DFT results

formula  system  theory  effective coordination number of calcium  mean bond length of calcium atoms [Å]  effective coordination number of hafnium  mean bond length of hafnium atoms [Å]  effective coordination number of zirconium  mean bond length of zirconium atoms [Å]
P21/c monoclinic phase of Hf0.5Zr0.5O2 with Ca dopants on 3.12% of cation sites and W co-dopants on 3.12%  fully relaxed Hf15Zr15CaWO64 supercell, one special quasi-random structure  r²SCAN+rVV10  6.8  2.285  6.7  2.127  6.7  2.138